B2 RuSc [Pm-3m, #221], (110)-oriented surface | DFT (r2SCAN) | E_vac − E_F 4.13 eV
YCaSi₂Te₆ [P2₁, #4], (111)-oriented surface | r²SCAN+rVV10 (remark: perhaps lowered by a distortion) | specific surface energy 0.41 J/m^2